Simulation summary

RPBE gives Ir self-diffusion along the Σ5 (001) twist grain boundary in fcc Ir (remark: the same calculation in r2SCAN missed its lab check; may depend on the cell's width) an iridium self-interstitial formation energy of 2.41 eV.

r2SCAN meta-GGA predicts that Ir self-diffusion along the coherent interface of Ir(111) with Ru(0001) (1:1 interface supercell, azimuthal rotation 0°, misfit strain of 0.5% and 0.5% taken up by Ru) (remark: this method missed its lab check; an idealized interface; metastable, as the host can rebuild around the defect) has an iridium self-interstitial formation energy of 8.67 eV.